{"compound": "Nb6InSn", "space_group": "Pm-3, no. 200", "system": "-1% uniaxial strain along [001]", "method": "OFR2", "DOS within ~0.2 eV of EF [states/eV per atom]": 1.491}
{"compound": "Ni2AgGa2", "space_group": "P-3m1", "system": "on the lattice of Pt2AgGa2", "method": "DFT-HSE06", "DOS within ~0.2 eV of EF [states/eV per atom]": 0.385}
{"compound": "Ti4Mo", "space_group": "C2/m, no. 12", "method": "r²SCAN+SOC", "DOS within ~0.2 eV of EF [states/eV per atom]": 1.303}
{"compound": "TaTi4CN4", "space_group": "P3m1, no. 156", "method": "DFT-HSE06", "DOS within ~0.2 eV of EF [states/eV per atom]": 0.227, "spin polarisation in the vicinity of the Fermi level [%]": 28.55, "highest spin magnetic moment among all atomic sites [Bohr magnetons]": 0.613}